β-Si<sub>3</sub>N<sub>4</sub> (0001) surface without adsorbates, surface Si atom (bonded to 3 N, and to O of the adsorbate; 0.2 Å below the adsorbate-free surface's top heavy atom) beside reacted AlMe2(OiPr) (split into Al (on N), 2 × CH3 (on Si) and C3H7O (on Si)), coverage = 0.67/nm2 | PBEsol ΔSCF on r2SCAN+rVV10 geometries (remark: its lab check passed, but had no case like this; the surface is metastable, as it has a lower form; other products may be lower) | core-level Si 2p3/2 binding energy (from the vacuum level of the adsorbate-free surface, calibrated to one measured line) 107.43 eV | core-level Si 2p3/2 binding-energy shift (relative to the substrate's own line) 0.71 eV
silicon (100) surface in the 2×1 reconstruction with one fluorine atom bonded to each dimer atom, Si atom (in C6H16NSi; bonded to 2 H and N, and to F of the surface) of reacted SiH3(NiPr2) (split into C6H16FNSi (with F from the slab, with no bond to the surface) and H (on Si)), coverage = 0.85/nm2 | PBEsol ΔSCF on r2SCAN+rVV10 geometries (remark: its lab check passed, but had no case like this; other products may be lower) | core-level Si 2p3/2 binding energy (from the vacuum level of the adsorbate-free surface, calibrated to one measured line) 106.95 eV | core-level Si 2p3/2 binding-energy shift (relative to the substrate's own line) 1.31 eV
α-quartz SiO<sub>2</sub>(10-10) with 7.6 vicinal ≡Si-OH per nm², Si atom (in SiH3; bonded to 3 H, and to O of the surface) of the adsorbed product of the step O-H* + SiH3(NiPr2) → O-SiH3* + HNiPr2, coverage = 0.76/nm2 | PBEsol ΔSCF on r2SCAN+rVV10 geometries (remark: its lab check passed, but had no case like this; the product may have lower forms) | core-level Si 2p3/2 binding energy (from the vacuum level of the adsorbate-free surface, calibrated to one measured line) 107.30 eV | core-level Si 2p3/2 binding-energy shift (relative to the substrate's own line) -1.23 eV
hydroxylated anatase TiO2(001), with 4.7 terminal OH per nm², Si atom (in ClH2Si; bonded to 2 H and Cl, and to O of the surface) of the adsorbed product of the step O-H* + SiH2Cl2 → O-SiH2Cl* + HCl, coverage 0.78 per nm² | r2SCAN ΔSCF on r2SCAN+rVV10 geometries (remark: its lab check passed, but had no case like this; the real surface's full reconstruction is left out; the product may have lower forms) | core-level Si 2p3/2 binding energy (from the vacuum level of the adsorbate-free surface, calibrated to one measured line) 107.32 eV